Relaxed structures from a DFT study of Be on Al's site at the Al core of the perfect 60° dislocation in AlAs (F-43m)

They can include metastable forms and reference structures, such as a clean host or a free molecule. Learned potentials proposed many of the starting structures, and made any amorphous part.

The defect in the dipole's cell (Al287As288Be, charge -1), relaxed in r2SCAN:
576
Lattice="18.933 -19.7561 -0.9002 22.6942 19.7561 0.4501 0 0 16.0645" pbc="T T T"
As 24.835 -0.414 -0.27
As 23.032 -3.697 -0.019
Al 18.332 -2.871 -0.029
Al 25.34 -2.845 -0.017
As 20.887 -6.988 0.147
Al 23.196 -6.161 0.119
As 16.091 -3.746 0.068
As 30.36 -3.419 0.147
As 20.663 -16.874 0.213
Al 23.037 -16.039 0.209
As 23.205 -13.568 0.231
Al 25.565 -12.771 0.241
As 25.622 -10.277 0.213
Al 20.941 -9.452 0.213
Al 27.965 -9.436 0.246
As 27.975 -6.915 0.176
Al 16.266 -6.191 0.219
Al 30.312 -5.983 0.236
Al 16.128 -16.055 0.272
As 16.289 -13.599 0.331
Al 18.592 -12.75 0.266
As 18.636 -10.29 0.266
Al 14.065 -9.492 0.39
As 14.009 -7.064 0.398
Al 11.622 -3.013 0.427
Al 32.9 -2.751 0.447
As 11.117 -0.632 0.356
As 11.78 -10.309 0.518
Al 9.459 -6.384 0.628
As 40.474 -0.437 0.614
Al 35.957 0.435 0.645
As 7.14 -7.069 0.736
As 33.567 -0.356 0.703
As 9.45 -3.998 0.757
As 36.517 2.854 0.786
Al 5.165 -2.846 0.891
Al 32.133 3.936 0.946
Al 34.476 7.033 0.904
As 29.859 3.147 0.956
As 32.164 6.341 1.004
As 5.743 -0.429 1.085
Al 8.184 0.338 1.085
Al 1.217 0.445 1.056
As 8.854 2.758 1.133
Al 27.613 7.042 1.127
Al 29.841 10.271 1.108
Al 11.359 3.463 1.247
As 11.332 6.013 1.228
As 13.675 9.457 1.239
As 27.547 9.476 1.199
Al 25.5 3.73 1.309
As 25.34 6.181 1.297
Al 13.665 6.936 1.295
As 20.685 9.447 1.329
Al 16.023 10.278 1.307
Al 22.996 10.286 1.299
As 23.049 12.747 1.333
As 16.09 12.765 1.311
Al 25.357 13.603 1.29
As 16.253 2.845 1.423
As 18.415 6.154 1.365
Al 20.728 6.982 1.355
Al 18.451 13.569 1.352
As 18.656 16.034 1.413
As 25.536 16.059 1.374
Al 21.032 16.884 1.419
As 14.415 -0.525 1.524
As 23.24 2.866 1.451
Al 18.565 3.686 1.451
Al 16.66 0.392 1.626
As 21.363 -0.434 1.712
As 28.272 -0.349 1.719
Al 23.628 0.431 1.694
As 19.522 -3.711 2.001
As 26.628 -3.644 2.034
Al 21.802 -2.871 1.959
Al 30.236 0.997 1.951
As 24.406 -6.972 2.141
Al 19.706 -6.166 2.147
Al 14.916 -2.914 2.057
Al 28.969 -2.737 2.084
Al 19.547 -16.037 2.229
Al 22.053 -12.741 2.24
As 22.109 -10.271 2.223
Al 24.439 -9.451 2.212
As 17.425 -7.012 2.227
Al 26.733 -6.124 2.161
As 17.216 -16.903 2.268
As 19.725 -13.575 2.267
As 29.125 -10.321 2.27
Al 17.49 -9.462 2.278
As 31.484 -6.885 2.271
Al 15.187 -12.745 2.352
As 15.205 -10.305 2.384
Al 12.862 -6.268 2.423
Al 33.867 -6.133 2.413
As 12.739 -3.849 2.417
Al 10.627 -9.541 2.546
As 34.033 -3.652 2.462
Al 36.469 -2.865 2.525
As 10.603 -7.136 2.611
As 37.02 -0.44 2.643
Al 39.395 0.421 2.63
Al 32.62 0.705 2.743
Al 6.052 -6.223 2.766
Al 8.445 -3.109 2.802
Al 35.5 3.783 2.809
As 6.133 -3.786 2.875
As 33.209 3.07 2.924
As 35.589 6.209 2.893
Al 31.026 7.096 3.032
As 9.012 -0.734 3.108
As 2.294 -0.411 3.059
Al 4.675 0.44 3.09
As 5.242 2.872 3.115
Al 7.676 3.629 3.138
Al 28.794 3.888 3.051
As 30.995 9.508 3.099
As 7.788 6.123 3.155
As 28.737 6.302 3.157
Al 10.162 6.906 3.218
Al 12.511 10.338 3.229
Al 26.421 10.299 3.219
As 12.665 2.733 3.285
As 14.886 6.131 3.323
Al 24.187 7.002 3.301
As 17.196 9.447 3.323
As 24.13 9.456 3.299
Al 19.528 10.269 3.337
As 26.444 12.742 3.281
Al 21.926 13.578 3.35
Al 13.13 0.266 3.433
As 26.613 2.911 3.359
Al 14.993 3.643 3.393
Al 22.064 3.703 3.444
As 21.897 6.16 3.367
Al 17.22 6.968 3.361
As 19.595 12.738 3.357
As 22.131 16.039 3.418
Al 24.47 16.913 3.396
As 19.777 2.862 3.48
As 17.886 -0.438 3.678
As 24.828 -0.428 3.745
Al 20.157 0.415 3.681
Al 27.055 0.504 3.679
As 23.027 -3.703 3.997
Al 18.332 -2.871 3.987
Al 25.336 -2.858 3.999
Al 23.194 -6.166 4.134
As 16.091 -3.746 4.084
As 20.662 -16.875 4.23
Al 23.036 -16.039 4.225
As 23.204 -13.568 4.247
As 25.622 -10.277 4.229
Al 20.94 -9.454 4.229
As 20.885 -6.99 4.163
As 27.975 -6.916 4.191
Al 16.267 -6.19 4.235
As 30.358 -3.42 4.162
Al 16.125 -16.056 4.287
As 16.287 -13.599 4.347
Al 18.591 -12.751 4.282
Al 25.565 -12.771 4.257
As 18.635 -10.291 4.281
Al 27.965 -9.437 4.262
Al 30.312 -5.984 4.252
Al 14.067 -9.492 4.407
As 14.01 -7.063 4.414
Al 11.623 -3.012 4.444
As 11.117 -0.631 4.372
As 11.781 -10.307 4.534
Al 32.898 -2.754 4.463
Al 9.46 -6.381 4.644
As 40.473 -0.437 4.63
As 33.561 -0.355 4.712
Al 35.955 0.436 4.659
As 7.141 -7.066 4.753
As 9.45 -3.996 4.773
As 36.511 2.855 4.799
Al 5.165 -2.846 4.907
Al 34.483 7.036 4.921
Al 32.18 3.942 4.967
As 32.167 6.344 5.025
As 5.743 -0.429 5.101
Al 8.184 0.338 5.101
Al 1.216 0.444 5.072
As 8.854 2.758 5.149
As 29.915 3.121 5.073
Al 29.845 10.276 5.127
As 11.332 6.013 5.244
Al 27.59 7.068 5.184
As 27.544 9.494 5.218
Al 11.359 3.463 5.263
As 25.331 6.185 5.313
Al 13.665 6.936 5.311
As 20.685 9.447 5.345
As 13.675 9.457 5.255
Al 16.024 10.278 5.323
Al 22.995 10.286 5.315
As 23.049 12.747 5.348
As 16.09 12.765 5.327
Al 25.357 13.602 5.304
As 16.254 2.845 5.438
Al 25.47 3.739 5.365
As 18.415 6.154 5.381
Al 20.728 6.982 5.371
Al 18.452 13.569 5.368
As 18.656 16.034 5.428
As 25.537 16.058 5.39
Al 21.033 16.884 5.435
As 14.415 -0.525 5.54
As 23.223 2.861 5.472
Al 18.566 3.686 5.466
Al 16.66 0.392 5.642
As 21.362 -0.436 5.728
As 28.265 -0.363 5.742
Al 23.628 0.425 5.713
As 19.52 -3.712 6.018
Al 21.801 -2.874 5.976
Al 30.251 0.931 6.014
As 26.624 -3.651 6.051
Al 14.916 -2.914 6.073
Al 28.969 -2.754 6.103
Al 19.545 -16.038 6.245
As 22.108 -10.273 6.239
Al 24.438 -9.453 6.228
As 17.425 -7.012 6.243
As 24.405 -6.975 6.157
Al 19.706 -6.168 6.164
Al 26.732 -6.13 6.178
As 17.211 -16.903 6.284
As 19.724 -13.576 6.283
Al 22.053 -12.742 6.256
As 29.125 -10.321 6.287
Al 17.49 -9.463 6.295
As 31.484 -6.885 6.287
Al 15.188 -12.745 6.369
As 15.205 -10.305 6.401
Al 12.863 -6.268 6.439
Al 33.867 -6.133 6.429
As 12.739 -3.848 6.433
As 34.033 -3.652 6.478
Al 36.47 -2.865 6.541
Al 10.63 -9.539 6.564
As 10.604 -7.135 6.628
Al 39.393 0.422 6.646
As 37.017 -0.439 6.658
Al 6.053 -6.221 6.783
Al 8.445 -3.108 6.819
Al 32.648 0.697 6.77
Al 35.51 3.781 6.83
As 6.133 -3.785 6.892
As 35.589 6.208 6.911
As 33.218 3.065 6.953
As 9.012 -0.734 7.124
As 2.294 -0.413 7.075
Al 4.675 0.44 7.106
As 5.242 2.872 7.13
Al 28.779 3.904 7.124
Al 31.031 7.101 7.057
As 30.996 9.511 7.117
Al 7.676 3.629 7.154
As 7.788 6.123 7.171
As 28.738 6.312 7.185
Al 10.162 6.906 7.234
Al 12.511 10.338 7.245
Al 26.417 10.308 7.243
As 12.666 2.733 7.302
As 14.887 6.131 7.339
Al 24.182 7.005 7.327
As 17.196 9.446 7.339
As 24.129 9.457 7.317
As 26.443 12.748 7.299
Al 13.13 0.266 7.449
As 26.609 2.906 7.384
Al 14.995 3.643 7.41
As 21.895 6.159 7.384
Al 17.22 6.967 7.378
Al 19.529 10.269 7.354
As 19.595 12.737 7.373
Al 21.927 13.578 7.366
As 22.131 16.038 7.434
Al 24.471 16.911 7.413
As 19.772 2.861 7.498
Al 22.056 3.702 7.469
As 17.886 -0.439 7.695
Al 20.158 0.414 7.698
Al 27.053 0.497 7.708
As 24.825 -0.431 7.763
As 23.026 -3.704 8.014
Al 18.332 -2.872 8.004
Al 25.335 -2.862 8.017
As 16.091 -3.746 8.101
As 20.662 -16.875 8.245
Al 23.036 -16.039 8.24
As 25.622 -10.278 8.245
Al 20.94 -9.454 8.245
As 20.885 -6.991 8.18
As 27.975 -6.917 8.208
Al 23.194 -6.167 8.151
As 30.359 -3.423 8.181
Al 16.125 -16.056 8.306
As 23.204 -13.568 8.263
Al 18.591 -12.751 8.298
Al 25.564 -12.772 8.273
As 18.635 -10.291 8.298
Al 27.965 -9.438 8.278
Al 16.266 -6.191 8.252
Al 30.312 -5.987 8.269
As 16.287 -13.599 8.364
Al 14.067 -9.492 8.424
As 14.009 -7.063 8.43
As 11.117 -0.631 8.389
Al 11.623 -3.011 8.46
Al 32.901 -2.756 8.481
As 11.78 -10.307 8.551
As 40.472 -0.437 8.645
Al 9.46 -6.381 8.662
As 33.571 -0.36 8.741
Al 35.962 0.435 8.68
As 7.141 -7.065 8.769
As 9.45 -3.995 8.79
As 36.511 2.855 8.824
Al 5.165 -2.846 8.924
Al 34.483 7.035 8.941
Al 32.18 3.94 8.995
As 32.167 6.342 9.046
As 5.743 -0.43 9.117
Al 8.184 0.338 9.117
Al 1.216 0.444 9.088
As 29.915 3.124 9.118
Al 29.845 10.276 9.148
As 8.854 2.758 9.165
Al 27.588 7.074 9.219
As 27.543 9.498 9.238
Al 11.359 3.463 9.279
As 11.332 6.013 9.26
As 25.33 6.185 9.332
Al 13.665 6.935 9.327
As 13.675 9.457 9.271
Al 16.024 10.278 9.339
Al 22.996 10.286 9.335
As 16.09 12.765 9.343
Al 25.358 13.6 9.326
Al 25.47 3.739 9.398
As 18.416 6.153 9.398
Al 20.729 6.982 9.392
As 20.686 9.446 9.362
As 23.049 12.746 9.365
Al 18.451 13.569 9.384
As 18.656 16.035 9.444
As 25.537 16.057 9.408
As 16.254 2.845 9.456
As 23.223 2.86 9.491
Al 18.568 3.686 9.487
Al 21.033 16.884 9.451
As 14.415 -0.525 9.556
As 21.363 -0.436 9.745
Al 16.66 0.392 9.659
Al 23.628 0.424 9.735
As 28.264 -0.362 9.766
As 19.52 -3.712 10.034
Al 21.801 -2.874 9.994
As 26.624 -3.651 10.069
Al 14.916 -2.914 10.089
Al 28.968 -2.753 10.122
Al 30.245 0.935 10.059
Al 24.438 -9.453 10.245
As 24.404 -6.975 10.174
Al 19.705 -6.168 10.18
Al 26.732 -6.13 10.195
As 17.215 -16.904 10.3
Al 19.547 -16.038 10.261
As 19.725 -13.576 10.299
Al 22.053 -12.742 10.272
As 22.108 -10.272 10.255
As 29.125 -10.322 10.303
Al 17.49 -9.463 10.311
As 17.424 -7.013 10.26
As 31.483 -6.886 10.305
Al 15.186 -12.746 10.386
As 15.204 -10.306 10.418
Al 33.867 -6.134 10.446
As 12.739 -3.849 10.449
Al 12.862 -6.268 10.456
As 34.034 -3.654 10.496
Al 10.627 -9.541 10.582
As 10.604 -7.136 10.644
Al 36.47 -2.865 10.557
As 37.02 -0.44 10.679
Al 39.395 0.421 10.663
Al 6.052 -6.223 10.802
Al 8.445 -3.109 10.836
Al 32.647 0.7 10.793
As 6.133 -3.787 10.909
Al 35.498 3.78 10.854
As 35.588 6.208 10.93
As 33.205 3.069 10.987
As 9.012 -0.735 11.141
As 2.294 -0.411 11.091
Al 4.675 0.44 11.122
As 5.242 2.872 11.146
Al 31.026 7.096 11.083
As 30.996 9.508 11.135
Al 7.676 3.629 11.17
Al 28.792 3.898 11.194
As 7.788 6.123 11.187
As 28.734 6.311 11.209
As 12.665 2.732 11.318
Al 10.162 6.906 11.25
As 24.13 9.456 11.334
Al 12.511 10.337 11.261
Al 26.422 10.297 11.272
As 26.444 12.741 11.319
As 26.611 2.909 11.407
Al 14.993 3.643 11.426
As 14.886 6.131 11.355
As 21.898 6.159 11.402
Al 17.22 6.968 11.395
Al 24.187 7.002 11.353
As 17.196 9.447 11.355
Al 19.529 10.269 11.371
As 19.595 12.738 11.389
Al 21.926 13.578 11.383
As 22.131 16.039 11.45
Al 24.47 16.912 11.429
Al 13.13 0.265 11.465
As 19.779 2.862 11.517
Al 22.067 3.702 11.496
As 17.887 -0.438 11.711
Al 20.158 0.415 11.716
Al 27.055 0.503 11.737
As 24.827 -0.429 11.782
As 23.027 -3.703 12.031
Al 18.332 -2.871 12.02
Al 25.336 -2.857 12.035
As 16.091 -3.746 12.117
As 20.885 -6.99 12.196
As 27.975 -6.916 12.225
Al 23.194 -6.166 12.168
As 30.358 -3.421 12.198
As 20.663 -16.875 12.261
Al 16.128 -16.056 12.321
Al 23.037 -16.039 12.257
As 23.205 -13.568 12.28
Al 18.591 -12.75 12.314
Al 25.565 -12.772 12.289
As 18.635 -10.291 12.314
As 25.622 -10.277 12.262
Al 20.941 -9.454 12.262
Al 27.965 -9.437 12.295
Al 16.266 -6.19 12.268
Al 30.312 -5.985 12.286
As 16.288 -13.599 12.38
Al 14.065 -9.492 12.44
As 14.009 -7.063 12.447
As 11.117 -0.632 12.405
Al 11.622 -3.013 12.476
Al 32.899 -2.753 12.497
As 11.78 -10.308 12.568
Al 9.459 -6.383 12.678
As 40.474 -0.437 12.662
Al 35.957 0.434 12.699
As 7.14 -7.07 12.786
As 9.45 -3.998 12.806
As 33.566 -0.359 12.763
As 36.516 2.853 12.837
Al 5.165 -2.846 12.94
Al 32.126 3.938 13.024
Al 34.477 7.035 12.958
As 5.743 -0.429 13.133
Al 8.184 0.338 13.133
Al 1.217 0.445 13.104
As 32.166 6.343 13.069
As 8.854 2.758 13.182
As 29.848 3.215 13.244
Al 29.842 10.271 13.168
Al 11.359 3.463 13.295
As 11.332 6.012 13.276
As 25.338 6.181 13.349
Al 13.665 6.935 13.343
Al 27.615 7.038 13.281
As 13.675 9.457 13.287
As 27.548 9.474 13.262
Al 25.357 13.602 13.34
As 18.415 6.153 13.414
Al 20.729 6.982 13.407
As 20.685 9.447 13.378
Al 16.023 10.277 13.356
Al 22.996 10.286 13.351
As 23.049 12.747 13.381
As 16.09 12.765 13.359
Al 18.451 13.569 13.4
As 25.536 16.059 13.423
As 16.253 2.844 13.471
As 23.245 2.867 13.514
Al 18.566 3.686 13.501
Al 25.509 3.733 13.453
As 18.656 16.034 13.461
Al 21.033 16.884 13.467
As 14.415 -0.526 13.573
Al 16.659 0.391 13.674
As 21.364 -0.434 13.76
As 28.273 -0.348 13.787
Al 23.629 0.431 13.752
Al 21.802 -2.871 14.009
As 19.522 -3.711 14.05
As 26.628 -3.645 14.084
Al 14.914 -2.916 14.105
Al 28.97 -2.736 14.136
Al 30.214 1.015 14.086
As 24.406 -6.972 14.19
Al 19.706 -6.166 14.196
Al 26.733 -6.125 14.211
As 17.216 -16.903 14.316
Al 19.548 -16.037 14.277
As 19.726 -13.575 14.315
Al 22.053 -12.741 14.289
As 22.109 -10.271 14.272
As 29.125 -10.321 14.319
Al 17.491 -9.462 14.327
Al 24.439 -9.451 14.261
As 17.425 -7.012 14.276
As 31.483 -6.885 14.32
Al 15.187 -12.745 14.402
As 15.206 -10.305 14.433
Al 12.858 -6.273 14.471
Al 33.867 -6.133 14.462
As 12.737 -3.852 14.465
As 34.034 -3.653 14.512
Al 10.617 -9.552 14.596
Al 36.469 -2.865 14.574
As 10.6 -7.145 14.66
As 37.023 -0.441 14.694
Al 39.396 0.421 14.679
Al 6.052 -6.222 14.816
Al 32.621 0.706 14.804
As 6.133 -3.786 14.924
Al 8.445 -3.109 14.851
Al 35.504 3.782 14.863
As 35.591 6.209 14.943
As 33.219 3.067 14.986
As 2.294 -0.411 15.107
Al 4.675 0.44 15.138
Al 30.97 7.065 15.092
As 9.012 -0.734 15.157
As 5.242 2.872 15.163
Al 7.676 3.629 15.186
Be 28.764 3.9 15.187
As 7.788 6.123 15.203
As 28.74 6.141 15.222
As 30.987 9.485 15.15
As 12.665 2.732 15.334
Al 10.162 6.906 15.266
As 24.131 9.455 15.349
Al 12.511 10.338 15.277
Al 26.422 10.303 15.277
As 26.443 12.746 15.332
As 26.754 2.975 15.417
Al 14.993 3.643 15.442
As 14.886 6.131 15.371
As 21.898 6.159 15.417
Al 17.22 6.968 15.41
Al 24.19 7 15.36
As 17.196 9.447 15.371
Al 19.528 10.269 15.386
As 19.595 12.738 15.405
Al 21.926 13.578 15.399
Al 24.47 16.913 15.445
Al 13.13 0.266 15.481
As 19.774 2.862 15.53
Al 22.061 3.701 15.501
As 22.131 16.039 15.466
As 17.886 -0.439 15.727
Al 20.157 0.415 15.73
Al 27.049 0.557 15.734
